Formula  Symmetry  Case  Functional  Remark  Result
amorphous organosilicate dielectric (SiCOH) averaging 0.33 methyl groups per silicon atom (simulated as Si₃₀C₁₀O₅₅H₃₀)  -  one CO2 molecule, energetically preferred site in one glass model, centered 3 Å from the nearest atom of the unperturbed network, closest approach O–H at 2.72 Å  PBE0-D3(BJ) on r2SCAN+rVV10 geometries  not checked against measurements; the glass is a bond-switching model  ΔE_sol (free gas → dissolved state, negative if exothermic) -0.36 eV
extra iridium atom in fluorosilicate glass (SiOF) with F content of 7%  -  defect charge +2, EF at mid-gap, mean over cells (lowest-energy site in each)  PBEsol on r2SCAN geometries  not checked against measurements; the glass is a bond-switching model  heat of solution relative to bulk Ir 8.26 eV; solution energy with a gas-phase Ir atom as reference -0.12 eV
nickel monoaluminide  Pm-3m, no. 221  Mo_Ni, element-rich limits at μi = μi(pure element) or where a vacancy formation energy reaches zero, other compounds neglected  r2SCAN  not checked against measurements  defect formation energy of dissolved Mo, Ni-rich chemical potentials, bulk Mo reference 1.94 eV; defect formation energy of dissolved Mo, Al-rich chemical potentials, bulk Mo reference 0.88 eV
added Ru atom in a-Ga₂O₃  -  defect charge -1, EF at mid-gap, mean over cells (lowest-energy site in each)  DD-PBE0 on r2SCAN geometries  not checked against measurements; a learned potential made the glass; charge or spin leaves the guest in some cells; an electronic state is unsure  solution energy with a gas-phase Ru atom as reference -0.49 eV
vanadium nitride  P-6m2, no. 187  Cuᵢ  PBEsol on r2SCAN geometries  not checked against measurements  heat of solution of Cu from bulk copper 8.69 eV
amorphous HfAl2O5  -  one He atom, at one cell's lowest site, centred 2.37 Å from the nearest atom of the undisturbed glass, closest contact He to O 2.41 Å  PBE0-D3(BJ) on r2SCAN+rVV10 geometries  not checked against measurements; a learned potential made the glass  ΔE_sol (free gas → dissolved state, negative if exothermic) 0.26 eV
Si₂₂C₂₂O₃₃H₆₆ supercell representing low-k OSG (SiCOH) with one terminal methyl per Si  -  one CH4 molecule, deepest energy well in a single cell, centered 2.64 Å from the closest atom of the undisturbed matrix, with a closest H–H contact of 2.31 Å  PBE0-D3(BJ) on r2SCAN+rVV10 geometries  not checked against measurements; the glass is a bond-switching model  ΔE_sol (free gas → dissolved state, negative if exothermic) -0.27 eV
titanium disilicide  Fddd, no. 70  Pd_Ti  RPBE on r2SCAN geometries  not checked against measurements  solution energy of Pd relative to bulk Pd and bulk Ti 1.49 eV
molybdenum monocarbide  P-6m2, no. 187  Ru_C  PBEsol on r2SCAN geometries  not checked against measurements; may not be converged with the cell's size  Ru impurity formation energy, referenced to bulk Ru and diamond 7.11 eV
nickel monosilicide  Pnma, no. 62  Ru_Ni  PBEsol on r2SCAN geometries  not checked against measurements  solution energy of Ru relative to bulk Ru and bulk Ni 0.06 eV
titanium carbide  Fm-3m, no. 225  Ag_C  optB86b-vdW on r2SCAN geometries  not checked against measurements  Ag impurity formation energy, referenced to bulk Ag and diamond 5.09 eV
hydrogenated amorphous silicon carbon nitride (SiCN:H) with 21 at.% H (model composition Si₄₆N₃₂C₂₆H₂₈)  -  one He atom, energetically preferred site in one glass model, centered 2.52 Å from the nearest atom of the unperturbed network, closest approach He–H at 2.52 Å  PBE0-D3(BJ) on r2SCAN+rVV10 geometries  not checked against measurements; the glass is a bond-switching model  ΔE_sol (free gas → dissolved state, negative if exothermic) -0.03 eV
MoN  Pnma  Co on N's site, rich limits set by the pure elements or spontaneous vacancies, ignoring other compounds  optB86b-vdW on r2SCAN geometries  not checked against measurements; the perfect host can distort, which makes this less sure  defect formation energy of dissolved Co, Mo-rich chemical potentials, bulk Co reference 3.07 eV; defect formation energy of dissolved Co, N-rich chemical potentials, bulk Co reference 4.15 eV
molybdenum disilicide  I4/mmm, no. 139  Na_Si  PBEsol on r2SCAN geometries  not checked against measurements; may not be converged with the cell's size  solution energy of Na relative to bulk Na and bulk Si 3.63 eV
titanium trialuminide  I4/mmm, no. 139  Ge_Al, most stable of the symmetry-inequivalent sites, chemical-potential limits from the pure elements or the onset of spontaneous vacancies, other compounds neglected  PBEsol on r2SCAN geometries  not checked against measurements  defect formation energy of dissolved Ge, Ti-rich chemical potentials, bulk Ge reference -0.82 eV; defect formation energy of dissolved Ge, Al-rich chemical potentials, bulk Ge reference -0.28 eV
ditantalum nitride  P-31m, no. 162  Alᵢ  RPBE on r2SCAN geometries  not checked against measurements; it pushes an atom of N off its site  heat of solution of Al from bulk aluminum 6.06 eV
CuAl2  I4/mcm  Ni on Al's site, rich limits set by the pure elements or spontaneous vacancies, ignoring other compounds  PBEsol on r2SCAN geometries  not checked against measurements  defect formation energy of dissolved Ni, Cu-rich chemical potentials, bulk Ni reference 0.04 eV; defect formation energy of dissolved Ni, Al-rich chemical potentials, bulk Ni reference 0.30 eV
RuAl  Pm-3m  Pd on Ru's site  optB86b-vdW on r2SCAN geometries  not checked against measurements  solution energy of Pd relative to bulk Pd and bulk Ru -0.96 eV
WSi2  I4/mmm  Co on W's site  RPBE on r2SCAN geometries  not checked against measurements; may not be converged with the cell's size; the lone guest isn't fully relaxed  solution energy of Co relative to bulk Co and bulk W 1.43 eV
one Sb interstitial in porous carbon-doped oxide (SiCOH) with a methyl-to-Si ratio of 2/3  -  defect charge +2, EF at mid-gap, mean over cells (lowest-energy site in each)  PBEsol on r2SCAN geometries  not checked against measurements; the glass is a bond-switching model  heat of solution relative to bulk Sb 5.61 eV; solution energy with a gas-phase Sb atom as reference 2.51 eV
added Ru atom in a-Y₂Si₂O₇  -  defect charge -1, EF at mid-gap, mean over cells (lowest-energy site in each)  PBEsol on r2SCAN geometries  not checked against measurements; a learned potential made the glass  heat of solution relative to bulk Ru 4.87 eV; solution energy with a gas-phase Ru atom as reference -2.89 eV
added Al atom in a-WO₃  -  defect charge +3, EF at mid-gap, mean over cells (lowest-energy site in each)  r2SCAN  not checked against measurements; a learned potential made the glass  heat of solution relative to bulk Al -8.20 eV; solution energy with a gas-phase Al atom as reference -11.78 eV
an extra Mn atom in amorphous SiO2  -  charge 0, mean over cells' lowest sites  PBEsol on r2SCAN geometries  not checked against measurements; a learned potential made the glass  heat of solution relative to bulk Mn 3.30 eV; solution energy with a gas-phase Mn atom as reference -1.25 eV
Si₂₈B₆P₄O₇₅ glass (a borophosphosilicate with Si, B and P in the atomic proportions 14:3:2)  -  one Cl2 molecule, energetically preferred site in one glass model, centered 2.73 Å from the nearest atom of the unperturbed network, closest approach Cl–O at 2.93 Å  r2SCAN+rVV10  not checked against measurements; the glass is a bond-switching model  ΔE_sol (free gas → dissolved state, negative if exothermic) -0.44 eV; zero-point vibrational energy (ZPVE) correction to the solution energy 0.03 eV